| Crystal | Space group | System | Method | Remark | Initial-state Be 1s BE shift vs. pristine bulk (one atom, 1.3 Å from defect center) [eV] | Initial-state Be 1s BE shift vs. pristine bulk (one atom, 1.5 Å from defect center) [eV] | Initial-state Be 1s BE shift vs. pristine bulk (one atom, 2.0 Å from defect center) [eV] | Initial-state Be 1s BE shift vs. pristine bulk (one atom, 2.4 Å from defect center) [eV] | Be 1s binding energy shift from the defect-free crystal in the initial-state approximation, for one atom 2.5 Å from the defect centre (lower value of 2 site types at this distance) [eV] | Initial-state chemical shift of the beryllium 1s binding energy, referenced to the perfect lattice, for the atom with the higher value of 2 distinct kinds lying 2.5 Å from the centre of the defect [eV] |
|---|---|---|---|---|---|---|---|---|---|---|
| wurtzite BeO | P63mc | F on O's site next to F on O's site, charge -2 | DFT (r2SCAN) | such values missed their lab check, which had only other elements; functionals differ on Be's initial-state shifts | -2.36 | -1.45 | -0.18 | -0.80 | -1.11 | -1.00 |